hybrid DFT (HSE06) gives Sr2ZnCdC4N8 in Amm2 (remark: doubtful: it includes the strain energy of another functional's geometry) an energy relative to the composition-weighted average of SrZnC2N4 and SrCdC2N4 in their Cmcm forms of 8.015 meV per atom.